[PBE+rVV10L] bismuth niobate (Cmmm): electron band mass = 0.51 m_e
[PBE+D3(BJ)] ZrNBr (Pmmn), -0.8% biaxial strain in the (001) plane: electron band mass = 0.49 m_e
[r2SCAN+D3(BJ)] B2NP (P-6m2), at 2 GPa: electron band mass = 0.12 m_e
[GGA-PBE] high quartz (silicon dioxide), +1.2% biaxial strain in the (0001) plane (remark: doubtful: the differences between the cells may be largely numerical noise or rounding): electron band mass = 0.52 m_e; vs measured: SiO2 (amorphous): electron mass 0.5 m_e (film, tunnelling effective mass, thermally grown thin oxide, Fowler-Nordheim tunnelling)
[GGA-PBEsol] ScLuO3 (R-3c): electron band mass = 0.64 m_e
[SCAN] ordered GeS0.25Se0.5Te0.25 (Pm) (remark: doubtful): electron band mass = 0.29 m_e
[GGA-PBEsol] CdPbSSe (R3m): electron band mass = 0.21 m_e
[GGA-PBE] Hf2N2S (P63/mmc): electron band mass = 0.44 m_e
[PBE+D3(BJ)] ordered AlTe0.5Se0.5 (R3m) (remark: doubtful): electron band mass = 0.39 m_e
[GGA-PBE] ordered Hf0.5Zr0.5O2 (P21/m), -1% biaxial strain in the (010) plane (remark: doubtful: the differences between the cells may be largely numerical noise or rounding): electron band mass = 0.86 m_e
[GGA-PBE] SnPbGeSi3N8 (Pm): electron band mass = 0.35 m_e
[GGA-PBE] Ga2O3 (P-3m1) (remark: doubtful: it relaxed to a cell whose proportions differ from the given one's by over 8%): electron band mass = 0.32 m_e; vs measured: Ga2O3 (β, C2/m): electron mass 0.28 m_e
[GGA-PBE] ordered In1.5Ga0.5O3 (R3) (remark: doubtful: the differences between the cells may be largely numerical noise or rounding): electron band mass = 0.15 m_e
[GGA-PBEsol] YGe2NbO8 (I-4), +2% uniaxial strain along [100], other dimensions held (remark: doubtful: the k-points may have missed a band edge, or a crossing of bands): electron band mass = 1.65 m_e
[LDA] InGa2YN4 (P-42m): electron band mass = 0.18 m_e
[r²SCAN] Ga2AlN3 (Imm2), +2% uniaxial strain along [010]: electron band mass = 0.22 m_e